Calculated properties

Calculations on the initial uptake of (ethylcyclopentadienyl)(pyrrolyl)ruthenium with no inhibitor on bare Ru(0001) against SiOCH (modelled by methylated amorphous SiO2 with 2.8 Si-CH3 and 1.4 OH per nm²) (precursor at 10 Pa) with transition-state theory on optB88-vdW//r²SCAN+rVV10 (no better than guessing on published processes) (remark: r2SCAN+rVV10 missed its lab check on sticking probabilities; first steps on ideal surfaces, not a film's selectivity; one patch of a glass that a learned potential made; the slab may have a lower form; this approach missed its lab check on selectivity; uptake on Ru(0001) may be too high) yield a log10(R_Ru(0001)/R_SiOCH) for uptake at 150 °C of 10.0, a log10(R_Ru(0001)/R_SiOCH) for uptake at 250 °C of 8.2 and a log10(R_Ru(0001)/R_SiOCH) for uptake at 350 °C of 7.0.